DFT results

- vacuum-separated HfO$_{2}$ (111) slab containing 5 cation planes and constructed from the non-centrosymmetric orthorhombic structure (space group Pca2_1), bulk P ∥ c, 1×2 cell, 3 × [F⁻(ads) on the +P face, substitutional F_O on the −P face] per 90 Å² cell: r2SCAN+rVV10 (remark: not checked against measurements) spacing between cation layers 1 and 2 (counted from the polarization's positive face) 2.906 Å, spacing between cation layers 2 and 3 (counted from the polarization's positive face) 2.908 Å, spacing between cation layers 3 and 4 (counted from the polarization's positive face) 2.931 Å, spacing between cation layers 4 and 5 (counted from the polarization's positive face) 2.929 Å
- vacuum-separated Hf$_{0.5}$Zr$_{0.5}$O$_{2}$ (111) slab containing 5 cation planes and constructed from the non-centrosymmetric orthorhombic structure (space group Pca2_1), polarization along the c axis, alternating Hf/Zr layers, per 45 Å² surface cell: 1 adsorbed H$_{2}$O per side, 1 H⁺ moved from the positive to the negative side: r2SCAN+rVV10 (remark: not checked against measurements) spacing between cation layers 1 and 2 (counted from the polarization's positive face) 2.959 Å, spacing between cation layers 2 and 3 (counted from the polarization's positive face) 2.940 Å, spacing between cation layers 3 and 4 (counted from the polarization's positive face) 2.946 Å, spacing between cation layers 4 and 5 (counted from the polarization's positive face) 2.943 Å
- m-ZrO$_{2}$ (110) slab in vacuum (P21/c, 8 cation layers), clean slab with optimized in-plane lattice vectors, areas as cleaved: r2SCAN+rVV10 (remark: not checked against measurements) spacing between cation layers 1 and 2 (counted from the surface, mean of both faces) 1.248 Å, spacing between cation layers 2 and 3 (counted from the surface, mean of both faces) 2.282 Å, spacing between cation layers 3 and 4 (counted from the surface, mean of both faces) 1.437 Å, spacing between cation layers 4 and 5 (counted from the surface, mean of both faces) 2.186 Å